First-principles data

Within r2SCAN+SOC, ScTiInAl in I4/mmm, no. 139 is found to have a density of states within about 0.2 eV of the Fermi level of 0.410 states/eV per atom, a largest spin moment on one atom of 1.109 μB and a largest orbital moment on one atom, in size of 0.017 μB. Ti2Li in I4/mmm, no. 139 was studied in r2SCAN+SOC, where its density of states within about 0.2 eV of the Fermi level equals 0.671 states/eV per atom and its mean Fermi velocity equals 3.234 10⁵ m/s. Sr2AgSn3 in Cm, no. 8 was studied in PBEsol, where its density of states within about 0.2 eV of the Fermi level equals 0.512 states/eV per atom, its Drude plasma energy (mean over directions) equals 3.115 eV and its resistivity times mean free path, ρλ (mean over directions) equals 23.89 10⁻¹⁶ Ω m². Within LDA, AgAl in P42/mmc is found to have a density of states within about 0.2 eV of the Fermi level of 0.291 states/eV per atom. LuOsH6 in R-3m, no. 166 was studied in PBEsol, where its density of states within about 0.2 eV of the Fermi level equals 0.372 states/eV per atom and its spin polarisation near the Fermi level equals -43.39 %. Ni2CuIn3 in Cmmm, no. 65 was studied in HSE06, where its density of states within about 0.2 eV of the Fermi level equals 0.292 states/eV per atom. Within HSE06, Cd2B in P-3m1, no. 164 (using the Mg2B cell parameters) is found to have a density of states within about 0.2 eV of the Fermi level of 0.207 states/eV per atom. Within AM05, ZrNi6Al in P4/mmm, no. 123 (at 16 gigapascals) is found to have a density of states within about 0.2 eV of the Fermi level of 0.678 states/eV per atom. Within MS1, La2GaSn2Ge in P-6m2, no. 187 is found to have a density of states within about 0.2 eV of the Fermi level of 0.496 states/eV per atom. Within r2SCAN, Pt2CoAl3 in P4/mmm (-1.5% uniaxial strain along [110]) is found to have a density of states within about 0.2 eV of the Fermi level of 0.401 states/eV per atom, an energy relative to the unstrained cell of 1.528 meV/atom and a uniaxial stress, positive in tension of -2.723 GPa. Within HSEsol, CuAg in P4/nmm (remark: doubtful: the k-mesh, or the interpolation on it, may be too coarse) is found to have a density of states within about 0.2 eV of the Fermi level of 0.224 states/eV per atom and a mean Fermi velocity of 12.16 10⁵ m/s. Within WC, FeB-type TiSi in Pnma, no. 62 ((001) plane strained biaxially by +1%, remaining dimensions unchanged) is found to have a density of states within about 0.2 eV of the Fermi level of 0.316 states/eV per atom.